Crystal & Symmetry & System & Functional & Remark & Change in unrelaxed cleavage energy per Cr atom with respect to the pristine crystal [eV] & Critical stress σ$_c$ for rigid cleavage, estimated at the r²SCAN peak-stress opening [GPa] & Relative change in peak traction compared with the pure crystal, estimated at the r2SCAN peak opening [%] \\
\hline
Ir & Fm$\bar{3}$m, no. 225 & decohesion at a (111) layer of chromium atoms substituting for iridium, 3.91 Cr per nm² or 1 per 4 primitive cells of the plane, neutral cell, cut between atomic planes 2.22 Å apart & r2SCAN+rVV10 on r2SCAN geometries & not checked against measurements; r2SCAN probably overstates the clean faces' magnetism & 0.29 & 44.9 & -0.4 \\